First-principles data

At the HSE06 ΔSCF on r2SCAN+rVV10 geometries level, a surface O atom (bonded to 3 Hf, and to Hf of the adsorbate; 0.3 Å below the adsorbate-free surface's top heavy atom) beside intact adsorbed HfI4 on clean (1̄11) face of HfO₂ in the monoclinic phase (adsorbed at an areal density of 0.76/nm²) (remark: its lab check passed, but had no case like this) shows a BE(O 1s) relative to E_vac of the surface prior to adsorption (single-line experimental calibration) of 535.51 eV and an O 1s binding energy shift relative to the substrate peak of 0.03 eV.